Relaxed structures from a DFT study of these cases:
- N on O's site with added H near the interface of amorphous HfO2 on amorphous In3GaZn2O8
- N on O's site near the interface of amorphous HfO2 on amorphous In3GaZn2O8

They can include metastable forms and reference structures, such as a clean host or a free molecule. Learned potentials proposed many of the starting structures, and made any amorphous part.

A periodic cell (Ga10HHf40In30NO159Zn20), relaxed in r2SCAN:
261
Lattice="11 0 0 0 11 0 0 0 26.6804" pbc="T T T"
O 4.348 5.728 0.328
In 1.723 9.242 0.259
O 5.066 10.996 0.504
Ga 0.841 4.068 0.744
O 3.468 8.248 0.724
In 9.635 1.821 0.937
O 10.514 5.386 0.916
Zn 5.055 1.86 1.061
O 0.398 7.779 1.134
O 6.999 5.288 1.426
Zn 6.902 7.379 1.415
O 7.416 9.642 1.474
O 8.85 7.327 1.591
In 9.613 9.376 1.781
O 0.576 2.602 1.912
In 4.862 9.493 1.945
O 0.699 10.209 1.899
In 1.879 0.951 1.97
O 1.942 5.036 1.984
In 3.65 6.494 2.104
Zn 7.218 0.407 2.262
In 8.877 5.256 2.332
O 3.566 2.158 2.406
Zn 5.887 4.108 2.42
Ga 0.724 6.434 2.404
O 9.239 0.397 2.455
O 6.423 2.269 2.467
O 9.152 3.2 2.772
O 5.381 7.594 2.752
O 3.126 10.402 2.92
Zn 3.006 3.782 3.304
O 2.106 7.318 3.299
O 4.587 5.006 3.468
O 5.777 10.702 3.527
O 10.509 5.88 3.677
In 1.538 9.235 3.688
Zn 4.235 0.849 3.814
Zn 7.729 2.452 3.912
O 10.259 9.074 3.876
In 10.967 3.401 4.01
O 7.9 5.611 4.246
O 0.679 1.299 4.259
In 9.957 0.119 4.484
In 5.767 6.563 4.649
In 9.235 7.366 4.665
O 1.838 3.942 4.807
O 7.998 0.678 4.859
O 7.274 8.081 4.862
In 6.617 9.921 5.308
O 3.482 1.387 5.452
O 7.013 3.114 5.619
O 9.758 3.579 5.715
O 3.85 6.931 5.661
O 1.835 9.294 5.741
Ga 8.068 4.654 5.868
In 1.516 1.222 6.223
In 2.619 5.292 6.199
O 4.715 9.741 6.299
O 6.309 5.514 6.372
O 10.639 0.062 6.501
O 9.882 7.946 6.542
Ga 3.346 8.482 6.512
In 7.624 1.439 6.798
Ga 4.231 0.447 6.858
Zn 5.487 3.602 6.884
Zn 0.309 9.178 6.956
O 7.433 10.373 7.186
O 5.571 1.578 7.4
O 8.818 5.326 7.446
O 1.022 5.597 7.437
O 3.81 4.253 7.496
In 10.601 4.056 7.683
O 2.707 0.362 7.866
O 0.781 2.291 7.921
Ga 9.138 7.075 7.944
Zn 6.318 6.112 8.171
O 2.854 8.107 8.249
O 8.829 2.148 8.288
In 10.322 0.555 8.56
O 7.527 7.571 8.738
O 6.32 4.098 8.793
O 0.513 9.755 8.829
Zn 1.469 6.765 8.969
In 7.02 9.669 9.1
H 7.764 1.278 9.185
O 10.415 7.066 9.273
Zn 5.277 1.264 9.364
Zn 2.056 1.967 9.397
In 2.642 9.821 9.496
In 4.295 4.488 9.557
O 4.88 10.343 9.578
O 7.125 0.851 9.807
O 10.09 4.33 9.753
O 5.274 6.44 9.837
O 9.069 10.054 9.751
O 3.954 2.477 9.877
In 8.006 3.609 9.854
O 2.639 5.67 10.231
Ga 10.525 8.833 10.266
O 10.576 1.162 10.495
O 2.362 0.472 10.735
O 1.336 8.037 10.7
Ga 9.843 5.977 10.805
In 7.011 7.095 11.05
In 3.756 7.217 11.11
O 6.59 9.095 11.143
O 1.633 2.982 11.206
O 8.053 5.351 11.201
O 9.192 7.724 11.336
In 8.672 0.574 11.358
In 10.572 3.027 11.565
Ga 5.111 10.135 11.569
N 8.469 2.659 11.688
O 3.51 9.161 11.651
Zn 0.843 0.389 11.893
In 3.57 1.948 11.939
O 4.055 4.095 12.093
In 2.021 4.811 12.112
O 10.831 9.717 12.1
O 5.409 0.889 12.228
O 10.899 5.301 12.191
O 5.377 6.786 12.548
In 1.367 8.364 12.791
Zn 8.07 4.019 12.954
In 9.163 8.784 13.146
O 8.047 10.617 13.066
O 10.82 1.477 13.173
O 2.593 6.605 13.199
Ga 4.983 5.125 13.27
O 2.599 0.997 13.56
O 5.209 9.859 13.687
O 6.406 4.159 13.832
O 10.737 7.53 13.91
O 1.224 3.944 13.967
O 7.723 7.659 14.047
Zn 5.881 8.059 13.999
Hf 6.371 0.423 14.205
Zn 3.384 10.376 14.337
O 9.19 4.618 14.44
Hf 10.972 5.603 14.388
Zn 9.799 0.712 14.712
Hf 1.177 2.051 14.685
O 2.248 8.779 14.697
O 4.301 5.3 15.008
O 5.209 1.942 15.093
O 8.082 0.487 15.392
Hf 3.144 6.995 15.355
O 0.49 10.944 15.405
Zn 8.271 6.686 15.559
O 10.438 2.437 15.675
O 4.905 7.98 15.684
Hf 5.811 3.911 15.782
O 1.489 5.926 15.845
O 2.464 2.375 16.226
O 5.875 10.773 16.181
O 10.002 5.968 16.28
O 3.132 10.723 16.294
O 7.479 2.831 16.399
Hf 9.262 3.875 16.443
O 6.924 5.472 16.408
Hf 1.379 9.737 16.67
Hf 4.346 1.214 16.842
O 7.652 7.96 17.039
Hf 5.824 8.947 17.205
Hf 7.79 0.934 17.321
O 2.529 7.829 17.311
O 4.636 3.426 17.357
O 10.819 8.301 17.38
O 0.149 4.12 17.601
Hf 0.65 6.424 17.666
O 9.484 10.695 17.655
Hf 2.036 3.32 17.911
O 8.629 4.658 18.23
O 5.944 1.286 18.313
O 9.248 2.088 18.251
Hf 9.051 8.816 18.326
Hf 7.075 6.031 18.363
O 5.32 7.398 18.438
O 4.499 9.908 18.535
O 7.234 10.039 18.53
O 1.303 10.671 18.479
O 3.366 1.877 18.676
O 2.195 5.186 18.728
O 0.902 2.139 19.124
Hf 10.493 0.568 19.225
Hf 3.597 8.149 19.346
Hf 5.237 3.003 19.439
Hf 10.058 3.682 19.436
O 5.984 4.821 19.366
O 10.684 5.873 19.514
O 8.356 7.202 19.492
O 1.48 7.718 19.742
O 10.018 9.493 19.995
Hf 5.917 10.71 20.043
Hf 2.51 0.665 20.084
O 6.83 2.433 20.501
Hf 1.532 5.779 20.642
O 4.525 1.044 20.729
O 9.831 1.94 20.707
O 8.727 4.502 20.746
O 3.627 6.596 20.66
O 2.729 9.697 20.731
O 5.111 9.054 20.926
O 0.646 0.182 21.006
O 0.496 3.99 21.043
O 4.279 3.691 21.134
Hf 9.3 6.352 21.14
Hf 0.707 9.074 21.188
O 7.35 10.679 21.395
O 2.305 1.92 21.713
O 0.104 6.978 21.892
Hf 7.491 3.475 21.988
Hf 0.324 2.14 22.074
O 8.028 7.614 22.093
Hf 4.403 5.492 22.203
O 6.417 5.197 22.384
O 2.268 5.633 22.538
Hf 4.152 2.147 22.643
Hf 3.914 9.126 22.58
Hf 8.209 9.527 22.664
O 1.966 8.56 22.822
O 10.224 9.397 22.796
O 4.192 0.026 23.111
O 8.864 5.374 23.094
O 6.191 2.355 23.253
O 8.899 2.607 23.275
O 4.807 7.359 23.279
O 4.041 4.052 23.618
O 0.611 0.663 23.723
O 0.442 3.243 23.812
Hf 7.262 6.584 23.801
Hf 1.354 6.863 23.821
O 7.274 8.646 24.268
O 8.62 10.915 24.257
Hf 9.732 4.195 24.534
O 3.217 1.834 24.555
Hf 7.527 1.7 24.676
Hf 10.513 10.242 24.686
O 6.135 0.182 24.917
O 10.935 5.901 24.907
O 3.745 9.19 24.858
O 5.762 5.784 24.999
O 2.804 6.294 25.056
Hf 4.128 0.111 25.25
O 0.585 8.493 25.242
Hf 1.181 1.888 25.263
O 8.058 3.5 25.497
O 8.4 6.268 25.505
Hf 3.866 4.305 25.588
Hf 4.487 7.371 25.584
Hf 7.282 9.885 26.073
O 10.849 0.56 26.198
O 10.608 3.12 26.195
O 9.291 9.14 26.219
O 5.303 3.139 26.343
O 2.178 3.499 26.283
Zn 6.771 4.681 26.297
Hf 10.034 7.102 26.35
O 2.388 0.302 26.504
O 7.93 0.953 26.64
O 6.036 8.286 26.561

A periodic cell (Ga10HHf40In30NO159Zn20), relaxed in r2SCAN:
261
Lattice="11 0 0 0 11 0 0 0 26.6804" pbc="T T T"
O 4.331 5.742 0.329
In 1.711 9.255 0.267
O 5.053 0.014 0.514
Ga 0.827 4.084 0.744
O 3.46 8.262 0.721
O 10.494 5.393 0.914
In 9.618 1.837 0.959
Zn 5.051 1.879 1.083
O 0.39 7.787 1.127
O 6.991 5.3 1.428
Zn 6.891 7.391 1.424
O 7.406 9.658 1.474
O 8.839 7.339 1.583
In 9.596 9.387 1.798
O 0.558 2.617 1.91
O 0.681 10.218 1.9
In 1.857 0.961 1.995
O 1.926 5.048 1.989
In 4.849 9.506 1.953
In 3.642 6.503 2.111
Zn 7.207 0.427 2.269
In 8.865 5.263 2.347
O 3.549 2.168 2.407
Ga 0.715 6.454 2.404
O 9.216 0.407 2.479
O 6.405 2.277 2.521
Zn 5.909 4.12 2.454
O 9.119 3.2 2.782
O 5.369 7.607 2.752
O 3.112 10.413 2.924
Zn 3.009 3.797 3.307
O 2.098 7.34 3.288
O 4.583 5.018 3.468
O 5.774 10.712 3.526
O 10.495 5.914 3.669
In 1.519 9.25 3.698
Zn 4.239 0.865 3.808
O 10.246 9.09 3.891
Zn 7.716 2.441 3.996
In 10.963 3.41 3.995
O 0.663 1.296 4.243
O 7.876 5.615 4.25
In 9.923 0.135 4.514
In 5.761 6.581 4.658
In 9.222 7.375 4.679
O 1.839 3.928 4.808
O 7.267 8.104 4.837
O 7.991 0.709 4.962
In 6.628 9.952 5.307
O 3.479 1.373 5.45
O 7.046 3.098 5.72
O 9.781 3.681 5.673
O 3.829 6.912 5.653
O 1.833 9.279 5.745
Ga 8.069 4.662 5.884
In 1.521 1.246 6.202
In 2.597 5.277 6.216
O 4.718 9.725 6.3
O 6.3 5.531 6.375
O 10.666 0.067 6.502
Ga 3.346 8.467 6.505
O 9.869 7.955 6.558
Ga 4.217 0.425 6.86
Zn 5.483 3.595 6.874
In 7.603 1.412 7.021
Zn 0.305 9.181 6.953
O 7.465 10.32 7.175
O 5.526 1.566 7.404
O 3.81 4.245 7.499
O 8.785 5.351 7.476
O 0.999 5.576 7.454
In 10.564 4.02 7.687
O 2.693 0.338 7.862
O 0.844 2.303 7.911
Ga 9.125 7.092 7.964
O 9.04 2.333 8.156
Zn 6.366 6.089 8.18
O 2.848 8.09 8.244
In 10.339 0.595 8.536
O 6.327 4.084 8.796
O 7.518 7.603 8.787
O 0.493 9.761 8.829
Zn 1.459 6.747 8.964
In 7.021 9.742 9.104
O 10.399 7.062 9.298
Zn 5.366 1.291 9.41
Zn 2.103 1.94 9.367
In 4.309 4.475 9.548
In 2.606 9.811 9.462
O 7.2 0.9 9.602
O 4.85 10.325 9.604
In 8.018 3.467 9.803
O 10.11 4.313 9.786
O 5.289 6.438 9.839
O 9.079 10.013 9.778
O 3.973 2.457 9.879
O 2.654 5.673 10.224
Ga 10.526 8.816 10.269
O 10.579 1.162 10.481
O 2.368 0.442 10.749
O 1.341 8.043 10.685
Ga 9.828 5.933 10.805
In 7.034 7.087 11.013
In 3.788 7.207 11.1
In 8.598 0.641 11.171
O 1.647 2.971 11.212
O 8.038 5.311 11.18
O 6.552 9.118 11.221
O 9.181 7.693 11.378
Ga 5.01 10.169 11.539
In 10.581 3.017 11.573
N 8.475 2.651 11.719
O 3.486 9.124 11.728
Zn 0.82 0.379 11.872
In 3.551 1.97 11.93
O 4.064 4.111 12.081
In 2.024 4.82 12.091
O 10.861 9.689 12.145
O 5.39 0.893 12.222
O 10.902 5.289 12.21
H 7.327 9.832 12.183
O 5.428 6.794 12.554
In 1.45 8.367 12.776
O 7.891 10.443 12.819
Zn 8.066 4.065 12.923
O 10.864 1.476 13.184
O 2.639 6.593 13.199
In 9.292 8.711 13.198
Ga 4.992 5.134 13.261
O 2.644 1.01 13.579
O 5.215 9.887 13.725
O 6.399 4.132 13.815
O 10.84 7.496 13.937
O 1.274 3.943 13.969
Zn 5.898 8.075 13.999
O 7.763 7.746 14.115
Hf 6.312 0.485 14.205
O 9.188 4.626 14.437
Hf 0.001 5.565 14.401
Zn 3.386 10.38 14.361
Hf 1.233 2.057 14.682
O 2.273 8.775 14.714
Zn 9.868 0.754 14.753
O 4.325 5.303 15.01
O 5.162 1.944 15.091
O 8.103 0.452 15.225
Hf 3.156 6.99 15.366
O 0.536 10.954 15.416
Zn 8.287 6.678 15.572
O 10.476 2.458 15.676
O 4.92 7.983 15.683
Hf 5.815 3.915 15.77
O 1.514 5.903 15.868
O 2.484 2.385 16.248
O 5.936 10.82 16.205
O 7.49 2.783 16.329
O 10.013 5.957 16.285
O 3.162 10.721 16.316
Hf 9.255 3.865 16.441
O 6.942 5.452 16.403
Hf 1.401 9.73 16.685
Hf 4.352 1.226 16.879
O 7.644 7.943 17.05
Hf 7.782 0.895 17.244
Hf 5.823 8.95 17.211
O 2.542 7.835 17.318
O 4.682 3.417 17.363
O 10.825 8.3 17.374
O 0.134 4.115 17.614
O 9.476 10.686 17.598
Hf 0.651 6.421 17.675
Hf 2.013 3.323 17.926
O 9.225 2.07 18.227
O 8.61 4.64 18.222
O 5.977 1.296 18.324
Hf 9.051 8.812 18.316
Hf 7.073 6.035 18.366
O 5.322 7.409 18.441
O 4.508 9.922 18.532
O 7.242 10.036 18.521
O 1.299 10.672 18.479
O 3.369 1.895 18.691
O 2.19 5.184 18.735
O 0.891 2.13 19.122
Hf 10.475 0.565 19.209
Hf 10.034 3.674 19.437
O 5.976 4.842 19.378
Hf 3.598 8.16 19.363
Hf 5.248 3.016 19.455
O 10.674 5.874 19.511
O 8.356 7.201 19.49
O 1.476 7.723 19.743
O 10.011 9.51 19.973
Hf 5.921 10.725 20.041
Hf 2.5 0.676 20.093
O 6.826 2.453 20.525
Hf 1.519 5.782 20.648
O 4.522 1.048 20.733
O 9.819 1.936 20.693
O 8.711 4.506 20.74
O 3.619 6.6 20.66
O 2.721 9.708 20.73
O 5.101 9.067 20.924
O 0.633 0.187 21
O 0.48 3.99 21.038
O 4.27 3.699 21.139
Hf 9.291 6.352 21.147
Hf 0.699 9.083 21.189
O 7.352 10.684 21.391
O 2.292 1.926 21.718
O 0.093 6.986 21.889
Hf 7.486 3.496 22.013
Hf 0.306 2.14 22.079
O 8.026 7.619 22.095
Hf 4.39 5.502 22.213
O 6.402 5.212 22.39
O 2.253 5.643 22.54
Hf 3.908 9.14 22.588
Hf 4.144 2.157 22.652
Hf 8.201 9.534 22.67
O 1.958 8.57 22.817
O 10.215 9.408 22.791
O 4.185 0.039 23.116
O 8.847 5.368 23.089
O 6.183 2.367 23.263
O 8.9 2.608 23.277
O 4.797 7.37 23.277
O 4.029 4.061 23.623
O 0.599 0.673 23.725
O 0.434 3.25 23.811
Hf 7.249 6.595 23.807
Hf 1.343 6.876 23.829
O 7.26 8.655 24.267
O 8.609 10.922 24.26
Hf 9.727 4.203 24.54
O 3.208 1.845 24.56
Hf 7.519 1.707 24.684
Hf 10.502 10.251 24.693
O 6.126 0.193 24.924
O 10.922 5.912 24.905
O 3.739 9.203 24.857
O 5.749 5.795 25.004
O 2.793 6.307 25.053
O 0.578 8.506 25.24
Hf 4.117 0.123 25.262
Hf 1.169 1.895 25.27
O 8.041 3.515 25.487
O 8.39 6.278 25.498
Hf 3.857 4.313 25.596
Hf 4.476 7.383 25.593
Hf 7.273 9.893 26.079
O 10.832 0.57 26.201
O 10.593 3.125 26.196
O 9.28 9.151 26.219
O 2.162 3.513 26.283
Zn 6.757 4.688 26.304
O 5.291 3.147 26.352
Hf 10.018 7.114 26.356
O 2.372 0.314 26.505
O 7.919 0.97 26.647
O 6.03 8.294 26.561

A periodic cell (Ga10HHf40In30NO159Zn20), relaxed in r2SCAN:
261
Lattice="11 0 0 0 11 0 0 0 26.6804" pbc="T T T"
O 4.342 5.723 0.33
In 1.722 9.247 0.28
O 5.061 10.995 0.524
Ga 0.838 4.072 0.748
O 3.471 8.248 0.73
O 10.507 5.382 0.915
In 9.625 1.824 0.962
Zn 5.059 1.868 1.076
O 0.404 7.773 1.133
O 6.99 5.292 1.436
Zn 6.906 7.39 1.434
O 7.425 9.636 1.482
O 8.855 7.329 1.594
In 9.623 9.377 1.81
O 0.569 2.608 1.918
O 0.709 10.191 1.93
In 1.858 0.942 2.032
O 1.935 5.031 2.002
In 4.851 9.493 1.968
In 3.655 6.485 2.11
Zn 7.223 0.405 2.267
In 8.874 5.254 2.336
O 3.554 2.155 2.4
Ga 0.73 6.444 2.412
O 9.236 0.393 2.491
O 6.398 2.254 2.528
Zn 5.923 4.105 2.474
O 9.12 3.187 2.764
O 5.377 7.594 2.763
O 3.128 10.397 2.964
Zn 3.015 3.777 3.314
O 2.119 7.317 3.304
O 4.584 5.003 3.479
O 5.797 10.692 3.536
O 10.511 5.89 3.673
Zn 4.28 0.871 3.796
In 1.558 9.223 3.758
O 10.28 9.074 3.906
Zn 7.74 2.402 3.979
In 10.963 3.404 3.978
O 0.681 1.285 4.244
O 7.886 5.613 4.229
In 9.952 0.115 4.538
In 5.766 6.572 4.661
In 9.24 7.36 4.682
O 1.843 3.875 4.828
O 7.28 8.084 4.864
O 8.017 0.683 4.965
In 6.646 9.936 5.324
O 3.502 1.387 5.426
O 7.052 3.072 5.683
O 9.781 3.657 5.655
O 3.857 6.89 5.726
Ga 8.07 4.639 5.846
O 1.866 9.167 5.819
In 1.538 1.35 6.205
In 2.601 5.252 6.212
O 6.296 5.478 6.344
O 4.734 9.715 6.328
O 10.713 0.087 6.529
O 9.877 7.997 6.545
Ga 3.398 8.434 6.6
Ga 4.231 0.433 6.832
Zn 5.48 3.571 6.83
In 7.611 1.416 7.01
Zn 0.316 9.204 6.98
O 7.475 10.33 7.188
O 5.538 1.563 7.4
O 8.79 5.385 7.41
O 0.987 5.585 7.421
O 3.797 4.18 7.475
In 10.529 4.032 7.684
O 2.695 0.384 7.814
O 0.841 2.352 7.923
Ga 9.11 7.127 7.931
O 9.047 2.339 8.137
Zn 6.447 6.041 8.146
O 2.979 8.093 8.411
In 10.313 0.579 8.567
O 7.512 7.603 8.746
O 6.353 4.046 8.761
O 0.549 9.748 8.87
Zn 1.374 6.686 8.97
In 7.039 9.749 9.116
O 10.377 7.068 9.264
Zn 5.371 1.308 9.413
Zn 2.057 2.074 9.406
In 2.642 9.976 9.431
In 4.345 4.449 9.51
O 7.218 0.947 9.616
O 4.837 10.387 9.614
O 9.104 10.024 9.742
In 8.002 3.395 9.815
O 10.066 4.324 9.78
O 5.319 6.39 9.756
O 3.971 2.465 9.908
O 2.676 5.616 10.159
Ga 10.533 8.802 10.276
O 10.489 1.18 10.504
In 3.71 7.389 10.588
O 2.304 0.528 10.746
O 1.319 7.856 10.717
Ga 9.8 5.956 10.789
In 6.991 7.11 11.024
O 6.556 9.115 11.127
O 1.599 3.012 11.194
O 8.005 5.34 11.174
In 8.516 0.6 11.255
O 9.172 7.709 11.343
In 10.541 3.02 11.593
O 3.458 9.141 11.622
Ga 5.072 10.145 11.579
N 8.412 2.671 11.772
Zn 0.759 0.373 11.855
In 3.514 1.945 11.948
In 1.99 4.864 12.044
O 4.005 4.076 12.148
O 10.899 9.652 12.08
O 5.409 0.924 12.247
O 10.864 5.305 12.202
O 5.306 6.85 12.475
In 1.455 8.317 12.77
Zn 8.205 4.225 12.876
O 8.054 10.629 13.036
H 6.058 3.298 13.104
In 9.194 8.795 13.13
O 10.846 1.475 13.179
Ga 4.788 5.285 13.233
O 2.476 6.497 13.385
O 2.621 1.015 13.604
O 6.309 4.09 13.608
O 5.18 9.864 13.656
O 1.221 3.939 13.948
O 10.768 7.554 13.931
Zn 5.86 8.06 13.949
O 7.717 7.7 14.038
Hf 6.393 0.387 14.194
O 9.171 4.734 14.437
Hf 0.045 5.638 14.401
Zn 3.377 10.385 14.365
Zn 9.787 0.743 14.685
Hf 1.182 2.072 14.687
O 2.256 8.784 14.726
O 4.385 5.33 15.031
O 5.254 1.97 15.056
O 8.094 0.437 15.401
Hf 3.129 7.011 15.411
O 0.479 10.979 15.431
Zn 8.32 6.721 15.527
O 10.414 2.481 15.65
O 4.912 7.991 15.664
Hf 5.802 3.904 15.792
O 1.525 5.871 15.929
O 2.484 2.418 16.229
O 5.849 10.776 16.159
O 6.982 5.439 16.342
O 10.036 5.99 16.291
O 3.119 10.751 16.318
O 7.495 2.823 16.353
Hf 9.249 3.917 16.427
Hf 1.358 9.759 16.677
Hf 4.351 1.232 16.83
O 7.65 7.941 17.039
Hf 5.82 8.945 17.195
Hf 7.8 0.935 17.319
O 4.709 3.426 17.337
O 2.526 7.843 17.333
O 10.816 8.313 17.391
O 0.115 4.109 17.622
Hf 0.646 6.438 17.701
O 9.488 10.692 17.668
Hf 1.988 3.323 17.921
O 8.615 4.654 18.227
O 5.949 1.288 18.306
O 9.229 2.077 18.275
Hf 7.081 6.036 18.329
Hf 9.043 8.816 18.332
O 5.311 7.391 18.415
O 4.504 9.9 18.532
O 7.23 10.037 18.512
O 1.295 10.676 18.492
O 3.373 1.906 18.667
O 2.189 5.168 18.751
O 0.891 2.129 19.137
Hf 10.48 0.559 19.25
O 5.981 4.829 19.332
Hf 10.036 3.674 19.449
Hf 3.598 8.147 19.357
Hf 5.252 3.008 19.453
O 10.672 5.87 19.525
O 8.341 7.193 19.489
O 1.476 7.71 19.748
O 10.01 9.484 20.005
Hf 5.91 10.701 20.037
Hf 2.509 0.673 20.078
O 6.833 2.447 20.515
O 4.525 1.039 20.723
O 9.826 1.936 20.729
O 8.71 4.504 20.747
Hf 1.523 5.773 20.661
O 3.624 6.589 20.664
O 2.726 9.701 20.729
O 5.104 9.046 20.923
O 0.647 0.179 21.017
O 0.485 3.987 21.05
O 4.292 3.692 21.141
Hf 9.29 6.352 21.148
Hf 0.707 9.073 21.198
O 7.35 10.667 21.383
O 2.307 1.922 21.712
O 0.097 6.978 21.899
Hf 7.492 3.483 22.014
Hf 0.327 2.138 22.091
O 8.029 7.618 22.101
Hf 4.399 5.495 22.217
O 6.411 5.202 22.39
O 2.262 5.635 22.549
Hf 3.913 9.13 22.588
Hf 4.152 2.144 22.653
Hf 8.208 9.533 22.672
O 1.966 8.56 22.824
O 10.223 9.402 22.805
O 4.195 0.028 23.118
O 8.854 5.364 23.098
O 6.189 2.354 23.265
O 8.894 2.607 23.296
O 4.806 7.362 23.282
O 4.035 4.049 23.622
O 0.61 0.664 23.739
O 0.441 3.241 23.823
Hf 7.259 6.588 23.811
Hf 1.35 6.868 23.836
O 7.272 8.649 24.273
O 8.614 10.919 24.269
Hf 9.731 4.194 24.55
O 3.216 1.833 24.564
Hf 7.519 1.704 24.699
Hf 10.508 10.242 24.702
O 6.131 0.183 24.935
O 10.93 5.903 24.911
O 3.748 9.191 24.862
O 5.757 5.782 25.003
O 2.803 6.296 25.059
O 0.588 8.497 25.249
Hf 4.124 0.111 25.267
Hf 1.179 1.881 25.285
O 8.054 3.505 25.513
O 8.397 6.271 25.507
Hf 3.867 4.298 25.594
Hf 4.485 7.372 25.595
Hf 7.282 9.88 26.086
O 10.843 0.555 26.218
O 10.604 3.111 26.204
O 9.291 9.141 26.226
O 5.306 3.126 26.338
O 2.174 3.504 26.288
Zn 6.762 4.684 26.311
Hf 10.03 7.106 26.36
O 2.383 0.302 26.517
O 6.04 8.279 26.565
O 7.922 0.955 26.663
